formula; symmetry; system; functional; remark; result
tantalum replacing one cobalt atom in the outermost layer of the (110) surface of CoSi2 terminated by cobalt and silicon; -; -; rev-vdW-DF2; "this method missed its lab check on pure metals; reference state: metastable, as the impurity lies lower away from the site"; ΔE_seg (this site minus the equivalent site at 3.8 Å depth) -1.08 eV
a free-standing (-111) film of 6 cation layers cut from monoclinic (P21/c) HfO2; -; bare, doped with 1 Ba for Hf and 1 O vacancy per 44 Å² cell, dopants in the outermost cation layer; r2SCAN+rVV10; not checked against measurements; "average bond-vector distortion on doping, cation layer 1 counted from the dopant side 0.55 Å; average bond-vector distortion on doping, cation layer 2 counted from the dopant side 0.08 Å; average bond-vector distortion on doping, cation layer 3 counted from the dopant side 0.02 Å; average bond-vector distortion on doping, cation layer 4 counted from the dopant side 0.01 Å; average bond-vector distortion on doping, cation layer 5 counted from the dopant side 0.00 Å; average bond-vector distortion on doping, cation layer 6 counted from the dopant side 0.01 Å"
rutile SnO2; -; technetium on the tin site (Tc_Sn), total magnetization (μB): 1 for q = +2, 2 for q = +1; DFT (r2SCAN); such energies were too low in their lab check; "photon energy of vertical emission on electron capture at charge +2, if radiative 0.78 eV; E_abs for hole photoemission to the valence band from q = +2 (vertical) 0.99 eV"
non-crystalline Ta3N5; -; reaction Ta-N + H2 → Ta-H + H-N of one molecule with one Ta-N bond, one representative scissile bond (2.15 Å), attacked Ta centre bound to 6 N, leaving-group N bound to 4 Ta at 77°, 103° and 163° to the scissile bond; PBE0-D3(BJ) on r2SCAN+rVV10 geometries; "barely checked against measurements; a learned potential made the glass; other bonds change too; probably about 0.2 eV too low, to judge by coupled cluster on molecules; the search is unsure in glasses with a metal; the attacked bond doesn't fully break"; reaction barrier measured from the molecule's most stable state beside the bond 0.16 eV
CO on Al-terminated ZrAl3(110) with the ZrAl₃-type (D0₂₃) structure; -; -; detailed balance with unit sticking on rev-vdW-DF2; this method missed its lab check on binding energies; "log10 of the desorption rate constant in s⁻¹ at 200 °C 4.8; log10 of the desorption rate constant in s⁻¹ at 300 °C 6.6; log10 of the desorption rate constant in s⁻¹ at 400 °C 7.9"
orthorhombic Hf1 O2; Pca21, No. 29; strontium on the hafnium site (Sr_Hf), total magnetization (μB): 0 for q = 0, 1 for q = -1; DD-r2SCAN; one charge is never the lowest (negative U); "transition level ε(0/-) measured from the VBM 1.52 eV; transition level ε(0/-) measured down from the CBM 5.36 eV"
rutile (TiO2); -; pair made of a vacancy on the oxygen sublattice and gallium on the titanium site (V_O–Ga_Ti), charge 0, spin 1/2, about C1 symmetry, nucleus: O with 3 Ti at 1.84 to 2.02 Å, 2.02 Å from the atom with the most spin; hybrid DFT (HSE06); the defect's images may have set the spin's place; "isotropic hyperfine parameter a for ¹⁷O 6.48 MHz; anisotropic ¹⁷O hyperfine coupling constant b (A∥ = a + 2b) -3.01 MHz; electric quadrupole interaction constant eQV_zz/h of O-17 -1.29 MHz; EFG asymmetry (Vxx − Vyy)/Vzz 0.84; atomic spin population (Voronoi partitioning) 0.015 electrons; atomic s spin population ρs (PAW sphere) -0.001 electrons"
β-Si3N4(0001) (NH2: 6.0/nm², NH: 6.0/nm²); -; "reaction N-SiH2I* + NH2 → N-SiH2(NH2)* + I (ligand's substitution by a radical; following N-H* + SiH2I2 → N-SiH2I* + HI; the grafted Si is bonded to one NH of the surface), A_cell = 1.50 nm²"; HSE06-D3(BJ)//r2SCAN+rVV10; "not checked against measurements; its electronic state is in doubt; the products apart lie too high, without the free I atom's spin-orbit coupling"; ΔE_des (gaseous product) 0.48 eV
wurtzite GaN; P63mc; interstitial Au, charge +2, spin 1/2, about Cs symmetry, nucleus: Ga with 4 N at 1.89 to 1.93 Å, 1.89 Å from the atom with the most spin, mean of 2 alike; hybrid DFT (HSE06); the isotropic part lacks core polarization; "principal value of A(⁶⁹Ga) closest to zero -76.4 MHz; middle principal value of A(⁶⁹Ga) by magnitude -78.1 MHz; largest-magnitude principal value of the ⁶⁹Ga hyperfine tensor -79.7 MHz"
amorphous Ga-Zn oxide (Ga:Zn = 1:1); -; "Ga atom (bonded to 4 O; 3.10 Å from the defect) at interstitial H (charge -1; as a hydroxyl; nearest metals Zn at 2.2 Å, Zn at 2.5 Å, Ga at 2.7 Å, Ga at 2.8 Å and Ga at 3.0 Å)"; DFT (r2SCAN); "not checked against measurements; a learned potential made the glass; metals trap two of the electrons; without the cell's charged background, about 0.2 eV higher per unit of positive charge; with the core hole its sign may differ"; "initial-state Ga 1s core-level binding energy shift relative to the Ga average in the defect-free film -0.20 eV; initial-state Ga 1s core-level binding energy shift relative to the same atom in the defect-free structure -0.15 eV"
SiHBr(ads) → SiBr(ads) + H(ads) on Si-terminated Mo5Si3(110); -; -; rev-vdW-DF2; this method missed its lab check; transition-state energy relative to the adsorbed reactant 0.56 eV
gaseous MoF5(NH2); -; name: amidopentafluoromolybdenum; binary-encounter-Bethe (BEB) theory on G0W0 levels//ωB97X-D3(BJ); not checked against measurements; "peak total electron-impact ionisation cross-section 12.6 Å²; electron energy at the ionization cross section maximum 109 eV"